DFT results

At the LDA level, VTi₃C₂N₂ (No. 166) shows a theoretical band-gap energy of 0.00 eV.
According to HISS, CdMgZn2Te4 (I-4) has a theoretical band-gap energy of 2.61 eV.
According to HSEsol, ZnCuYCa (No. 216) has a theoretical band-gap energy of 0.00 eV.
According to HSE, SnPt₅ (No. 2) has a theoretical band-gap energy of 0.00 eV.
At the SCAN0 level, CrCu₂S₄ (No. 111) ((001) in-plane biaxial strain of -2%) shows a theoretical band-gap energy of 2.00 eV.
At the optB86b-vdW level, AcLaLi₄K₂As₄ (No. 12) shows a theoretical band-gap energy of 1.00 eV.
According to HSE, AlB2-type HfB₂ (No. 191) (+2% strain along [11̄00], no Poisson relaxation) has a theoretical band-gap energy of 0.00 eV. Experiment gives unstrained HfB2 (P6/mmm) a band gap of 0 eV (a metal, no gap).
According to MN12-SX, NaSe (No. 64) has a theoretical band-gap energy of 2.05 eV.
At the MGGAC level, NbLaCa₂O₆ (No. 12) shows a theoretical band-gap energy of 3.64 eV.
According to vdW-DF2, MnHg₄Se₂Te₃ (No. 44) (remark: not the ground state) has a theoretical band-gap energy of 0.00 eV.
At the evGW@r2SCAN level, InGaAl4As6 (P3m1) shows a theoretical band-gap energy of 1.67 eV.
At the r²SCAN level, WNb₂Si₆ (No. 21) (cell parameters taken from V₂WSi₆) shows a theoretical band-gap energy of 0.00 eV.